compound; space group; case; method; result; measured
wurtzite gallium monoarsenide; -; -; DFT-LDA; "isotropic shear modulus μ (Hill approximation) 43.75 GPa; modulus of elasticity (Hill average) 110.1 GPa; elastic tensor component C11 140.6 GPa; elastic tensor component C12 50.91 GPa; elastic tensor component C13 34.43 GPa; elastic tensor component C33 163.7 GPa"; GaAs (F-43m): shear modulus = 46.6 GPa, Young's modulus = 119 GPa (single crystal)
Ba2Sr2Hg3Ga; Pmm2; 1 + 1 superlattice; PET-OMat-S (machine-learned potential); "isotropic shear modulus μ (Hill approximation) 7.35 GPa; modulus of elasticity (Hill average) 19.84 GPa; frequency of the highest optical mode at Γ in the computed cell 98.92 cm⁻¹; Poisson's ratio νH in the Hill approximation 0.349; longitudinal wave speed cL in a polycrystal 2.225 km s⁻¹; polycrystalline transverse sound velocity 1.070 km s⁻¹"; -